Simulation summary

With PET-OMat-S (machine-learned potential), we obtain for SnPb2CdS4 (#12) an isotropic shear modulus μ (Hill approximation) of 20.61 GPa, an E_VRH of 54.81 GPa, a Poisson's ratio (Voigt–Reuss–Hill average) of 0.330, a longitudinal sound speed in the polycrystalline material of 3.552 km/s, a polycrystalline transverse sound velocity of 1.791 km/s and a Debye temperature from elastic wave velocities of 204.5 K. Calculations on PdAgZnIn (F-43m) with optB88-vdW yield a theoretical E_g of 0.00 eV. With OFR2, we obtain for AlCdMg6 (#123) an average volume per atom of 20.6 Å³/atom. With HSE, we obtain for Mg4NiRhRu2Sb4 (I222) a density of electronic states g(E) within roughly 0.4 eV on either side of the Fermi level of 0.369 states/eV per atom. Calculations on ScAsTe (P4/nmm) with DFT-LDA yield a theoretical E_g of 0.00 eV. Calculations on AgGaP2SeS5 (P1) with HSE06+D3 yield a theoretical minimum direct energy gap of 2.383 eV. With PBEsol+DMFT, we obtain for Zn6CuMn (#225) (remark: not the ground state) a largest long-lived d-shell local moment in the paramagnetic state of 2.314 μ_B and a maximum instantaneous local moment of a d shell of 2.769 μ_B. With GGA-PBEsol, we obtain for KNaZn3O4 (Cm) (+0.75% biaxial strain in the (001) plane) an average volume per atom of 13.5 Å³/atom.